rhombohedral TiMn3O6 (R3, No. 146) was studied in PBEsol, where its E_form equals -2.1 eV per atom.
monoclinic ordered HgS0.25Se0.25Te0.5 (Pm, No. 6) was studied in PBEsol, where its E_form equals -0.1 eV per atom.
orthorhombic CoPtNiAl3 (Amm2, No. 38) was studied in LDA (remark: doubtful: it includes the strain energy of another functional's geometry), where its E_form equals -0.7 eV per atom.
tetragonal LuNi2B2C (I4/mmm, No. 139) was studied in PBEsol, where its E_form equals -0.5 eV per atom.
rhombohedral Sc2Al2BN5 (R3m, No. 160) was studied in vdW-DF-cx (remark: doubtful: it includes the strain energy of another functional's geometry), where its E_form equals -1.4 eV per atom.
rhombohedral Ge7Sn5 (R3, No. 146) was studied in LDA (remark: doubtful: it includes the strain energy of another functional's geometry), where its E_form equals 0.1 eV per atom.
tetragonal Al2O2Se (I4/mmm, No. 139) was studied in PBEsol, where its E_form equals -1.9 eV per atom.
monoclinic ordered W0.25Mo0.75S1.5Se0.5 (Pm, No. 6) was studied in r2SCAN+D3(BJ), where its E_form equals -1.0 eV per atom.
orthorhombic Ti2NbCN2 (Amm2, No. 38) was studied in PBE (remark: doubtful: it includes the strain energy of another functional's geometry), where its E_form equals -1.3 eV per atom.
Ge3Sn3N8 (Pm) was studied in PET-OMat-S (machine-learned potential), where its E_form equals 0.1 eV per atom.
monoclinic Hf3Si4Ge7 (Cm, No. 8) was studied in PBE, where its E_form equals 0.0 eV per atom.
trigonal ordered Cd0.25Hg0.75S0.5Se0.5 (P3m1, No. 156) was studied in PBE (remark: doubtful), where its E_form equals -0.3 eV per atom.